Calculated properties

reaction Ti(N(CH3)2)(Cp)* → Ti(N(CH3)2)* + (Cp)* on Si/Ti-terminated C54-TiSi2(131) (axes a < b < c) by rev-vdW-DF2 (remark: a much lower path may exist; the saddle is mainly another motion than the bond's breaking) → transition-state Ti–C bond length for the bond being broken 2.32 angstrom, absolute value of the transition-state imaginary frequency, frozen slab 32 1/cm, net Bader charge of the adsorbate at the transition state 0.29 e, ZPE difference between transition state and initial state -0.07 eV
reaction Ti(N(CH3)2)(Cp)* → Ti(N(CH3)2)* + (Cp)* on Al-terminated γ-TiAl(110) by rev-vdW-DF2 → transition-state Ti–C bond length for the bond being broken 3.27 angstrom, absolute value of the transition-state imaginary frequency, frozen slab 42 1/cm, net Bader charge of the adsorbate at the transition state -0.74 e, ZPE difference between transition state and initial state -0.09 eV
step Ti(N(CH3)2)* → Ti* + N(CH3)2* on the N/Ti-terminated TiN(100) surface by rev-vdW-DF2 (remark: an earlier saddle may be higher) → transition-state Ti–C bond length for the bond being broken 3.04 angstrom, absolute value of the transition-state imaginary frequency, frozen slab 68 1/cm, net Bader charge of the adsorbate at the transition state 0.00 e, ZPE difference between transition state and initial state -0.06 eV
the reaction Ti(C2H4)I3* → TiI3* + C2H4* on Al-terminated Al3Ti(110) by rev-vdW-DF2 (remark: the program warned about an electronic state) → transition-state Ti–C bond length for the bond being broken 3.92 angstrom, absolute value of the transition-state imaginary frequency, frozen slab 40 1/cm, net Bader charge of the adsorbate at the transition state -2.06 e, ZPE difference between transition state and initial state -0.02 eV
reaction Ti(cyclo[CCHCHCHCH])(Cp)* → Ti(Cp)* + cyclo[CCHCHCHCH]* on Si-terminated TiSi(210) (axes b < c < a) by rev-vdW-DF2 → transition-state Ti–C bond length for the bond being broken 3.16 angstrom, absolute value of the transition-state imaginary frequency, frozen slab 69 1/cm, net Bader charge of the adsorbate at the transition state -0.74 e, ZPE difference between transition state and initial state 0.00 eV